Calculated properties

Formula & Space group & Case & Method & E_form [eV] \\
\hline
Sn2GeSi5 & R3m & neutral Si-on-Ge antisite, 32-atom cell, from the pure elements & MACE-MPA-0 (machine-learned potential) & 0.04 \\